{"compound": "NaCl-type InSe", "method": "GGA-PBE", "remark": "doubtful: it includes the strain energy of another functional's geometry", "formation energy [eV/atom]": -0.43, "expt.": "InSe (phase not stated): formation enthalpy -118 kJ/mol (298.15 K)"}
{"compound": "WTaSi2", "space_group": "P-6m2", "method": "r²SCAN", "formation energy [eV/atom]": -0.14}
{"compound": "zinc-blende HfC", "method": "GGA-PBE", "formation energy [eV/atom]": -0.36, "expt.": "HfC (cubic, Fm-3m): formation enthalpy -218.8 kJ/mol (298 K)"}
{"compound": "Pb2TiSnO6", "space_group": "P4/mmm, no. 123", "method": "LDA", "formation energy [eV/atom]": -2.19}